Crystal & Symmetry & System & Functional & Density of electronic states g(E) within roughly 0.4 eV on either side of the Fermi level [states/eV per atom] \\
\hline
NbMoRuC & P-6m2 & V substituting for Nb, 1 in 8 & r2SCAN & 0.598 \\
trigonal NbTa2Hf3C6 & #164 & Pb_Hf (site 2 of 2), substituted fraction x = 1/9 & PBEsol & 0.290 \\
monoclinic Zn4Pt2La3 & #12 & La_i^0, calculated in a cell of 27 atoms & r2SCAN & 0.694 \\
monoclinic Ta2Al4C5 & #12 & Vac_C^0 (next to 3 Al and 3 Ta), calculated in a cell of 33 atoms & r2SCAN+SOC & 0.135 \\